First-principles data

Within r2SCAN+SOC, a neutral Zr monovacancy (V_Zr) in Hf2Zr2N3 (P-1) (28-atom simulation cell, with respect to the elemental phases) (remark: doubtful: it includes the strain energy of another functional's geometry) is found to have an E_form of 3.00 eV. Within HSE, a neutral Sb vacancy (6-fold site) in YPd6Sb4 (P-6m2) (33-atom cell, from the pure elements) (remark: doubtful: it includes the strain energy of another functional's geometry) is found to have an E_form of 1.62 eV.